Simulation summary

Formula & Symmetry & Functional & Result \\
\hline
monoclinic Br3 Pb1 & C2/m & r2SCAN + SOC & spin-orbit-induced spin splitting in the valence band 0.00 meV; k-linear spin-splitting coefficient of the valence band 0.00 eV Å; spin splitting of the conduction band 0.00 meV; CB spin-splitting coefficient α 0.00 eV Å \\
monoclinic C₁₃H₉BrOS & P2₁ & r2SCAN + SOC & spin-orbit-induced spin splitting in the valence band 5 meV; spin splitting of the conduction band 0.00 meV \\
hexagonal Ga1 K6 Na3 P4 & P6₃/mmc & r2SCAN + SOC & spin-orbit-induced spin splitting in the valence band 0.00 meV; k-linear spin-splitting coefficient of the valence band 0.00 eV Å; spin splitting of the conduction band 0.00 meV; CB spin-splitting coefficient α 0.00 eV Å \\
orthorhombic Ga1 Na1 O1 S1 & Pmc2₁ & r2SCAN + SOC & spin-orbit-induced spin splitting in the valence band 0.00 meV; spin splitting of the conduction band 0.00 meV \\
orthorhombic ordered CsI₀.₈Cl₀.₂ & Immm & r2SCAN + SOC & spin-orbit-induced spin splitting in the valence band 0.00 meV; k-linear spin-splitting coefficient of the valence band 0.00 eV Å; spin splitting of the conduction band 0.00 meV; CB spin-splitting coefficient α 0.00 eV Å \\
monoclinic K1 La1 P2 S6 & P2₁/c & r2SCAN + SOC & spin-orbit-induced spin splitting in the valence band 0.00 meV; k-linear spin-splitting coefficient of the valence band 0.00 eV Å; spin splitting of the conduction band 0.00 meV; CB spin-splitting coefficient α 0.00 eV Å \\
Li3In2(PO4)3 & P21/c & r2SCAN + SOC & spin-orbit-induced spin splitting in the valence band 0.00 meV; k-linear spin-splitting coefficient of the valence band 0.00 eV Å; spin splitting of the conduction band 0.00 meV; CB spin-splitting coefficient α 0.00 eV Å \\
rhombohedral Li2 O7 P2 Pb1 & R32 & r2SCAN + SOC & spin-orbit-induced spin splitting in the valence band 0.00 meV; spin splitting of the conduction band 56 meV; CB spin-splitting coefficient α 0.20 eV Å \\
rhombohedral Bi1 La3 O14 Sn4 & R-3m & r2SCAN + SOC & spin-orbit-induced spin splitting in the valence band 0.00 meV; k-linear spin-splitting coefficient of the valence band 0.00 eV Å; spin splitting of the conduction band 0.00 meV; CB spin-splitting coefficient α 0.00 eV Å \\
monoclinic P2 Sc1 Se7 Tl1 & C2 & r2SCAN + SOC & spin-orbit-induced spin splitting in the valence band 51 meV; spin splitting of the conduction band 25 meV \\
trigonal Al1 Cu2 O4 Sc1 & P-3m1 & r2SCAN + SOC & spin-orbit-induced spin splitting in the valence band 0.00 meV; k-linear spin-splitting coefficient of the valence band 0.00 eV Å; spin splitting of the conduction band 0.00 meV; CB spin-splitting coefficient α 0.00 eV Å \\
orthorhombic Cs1 N1 O1 Ti1 & Pca2₁ & r2SCAN + SOC & spin-orbit-induced spin splitting in the valence band 0.00 meV; spin splitting of the conduction band 25 meV \\
monoclinic As1 S3 Si1 & C2/m & r2SCAN + SOC & spin-orbit-induced spin splitting in the valence band 0.00 meV; k-linear spin-splitting coefficient of the valence band 0.00 eV Å; spin splitting of the conduction band 0.00 meV; CB spin-splitting coefficient α 0.00 eV Å \\
K3AlP2 & P-1 & r2SCAN + SOC & spin-orbit-induced spin splitting in the valence band 0.00 meV; k-linear spin-splitting coefficient of the valence band 0.00 eV Å; spin splitting of the conduction band 0.00 meV; CB spin-splitting coefficient α 0.00 eV Å \\
orthorhombic ordered MgTe₀.₇₅S₀.₂₅ & Pmn2₁ & r2SCAN + SOC & spin-orbit-induced spin splitting in the valence band 0.00 meV; k-linear spin-splitting coefficient of the valence band 0.14 eV Å; spin splitting of the conduction band 0.00 meV \\
BaCaSe2 & P63/mmc & r2SCAN + SOC & spin-orbit-induced spin splitting in the valence band 0.00 meV; k-linear spin-splitting coefficient of the valence band 0.00 eV Å; spin splitting of the conduction band 0.00 meV; CB spin-splitting coefficient α 0.00 eV Å \\
Bi2OSe2 & Ibam & r2SCAN + SOC & spin-orbit-induced spin splitting in the valence band 0.00 meV; k-linear spin-splitting coefficient of the valence band 0.00 eV Å; spin splitting of the conduction band 0.00 meV; CB spin-splitting coefficient α 0.00 eV Å \\
triclinic Au1 Cs1 H6 Si1 & P1 & r2SCAN + SOC & spin-orbit-induced spin splitting in the valence band 36 meV; spin splitting of the conduction band 70 meV \\
thortveitite-type cadmium diarsenate & C2/m & r2SCAN + SOC & spin-orbit-induced spin splitting in the valence band 0.00 meV; k-linear spin-splitting coefficient of the valence band 0.00 eV Å; spin splitting of the conduction band 0.00 meV; CB spin-splitting coefficient α 0.00 eV Å \\
C12H12Br2CdN2 & C2/c & r2SCAN + SOC & spin-orbit-induced spin splitting in the valence band 0.00 meV; k-linear spin-splitting coefficient of the valence band 0.00 eV Å; spin splitting of the conduction band 0.00 meV; CB spin-splitting coefficient α 0.00 eV Å \\
C12H9ClN2O4 & P-1 & r2SCAN + SOC & spin-orbit-induced spin splitting in the valence band 0.00 meV; k-linear spin-splitting coefficient of the valence band 0.00 eV Å; spin splitting of the conduction band 0.00 meV; CB spin-splitting coefficient α 0.00 eV Å \\
orthorhombic Br1 I2 Li1 Na2 & Cmc2₁ & r2SCAN + SOC & spin-orbit-induced spin splitting in the valence band 0.00 meV; spin splitting of the conduction band 0.00 meV \\
CsTaPS6 & P21/c & r2SCAN + SOC & spin-orbit-induced spin splitting in the valence band 0.00 meV; k-linear spin-splitting coefficient of the valence band 0.00 eV Å; spin splitting of the conduction band 0.00 meV; CB spin-splitting coefficient α 0.00 eV Å \\
rhombohedral Hf1 Nb1 O12 P3 & R3c & r2SCAN + SOC & spin-orbit-induced spin splitting in the valence band 0.00 meV; spin splitting of the conduction band 0.00 meV \\